When the reaction O3* → O2* + O* on Ir(111) precovered with 2.9 PF3 per nm² (1.03 nm² cell) is calculated with r²SCAN+rVV10//rev-vdW-DF2 (remark: not checked against measurements; a stray imaginary mode, so a lower structure may lie near; an adsorbed state may be short-lived; it may split as it lands), the reaction energy with each species adsorbed separately is -2.18 eV.